Calculated properties

crystal & symmetry & system & theory & remark & result \\
\hline
Ba2ZnN2 & I4/mmm & - & the study of doping limits (r²SCAN, against HSE06's band edges) & - & n-type dopability limit below the conduction-band minimum (CBM) -0.73 eV; Fermi-level limit for hole doping, measured upward from the top of the valence band 0.94 eV; max(n-type doping limit below CBM, p-type doping limit above VBM) 0.94 eV \\
CdSiN2 & Pna2_1 & - & HSEsol & - & mean atomic volume 12 Å^3/atom \\
CsCd4As3 & P4/mmm & - & r²SCAN+rVV10 & - & B0 33 GPa \\
famatinite (Cu3SbS4) & - & neutral vacant Cu site, in the copper-rich limit & DFT (r2SCAN) & - & defect formation enthalpy ΔHf 0.7 eV \\
CaLaPt & P4/mmm & neutral vacant La site, in the lanthanum-rich limit & DFT (r2SCAN) & - & defect formation enthalpy ΔHf 3.3 eV \\
NaTmW2O8 & P2/c & - & DFT (r2SCAN) & 4f moments left out & magnetization M 0.0 μB/atom \\
YNb15B16 & Cmm2 & dilute Y solute & DFT (r2SCAN) & - & impurity solution enthalpy 1.39 eV; E_sol(dopant) at the solubility limit 1.65 eV; solute misfit volume ΔV 7.4 Å³; dopant–vacancy binding energy 0.18 eV \\
Ni3Pt4Ga(001) slab & I4/mmm & - & DFT-LDA & - & γ_surf 2.3 J/m² \\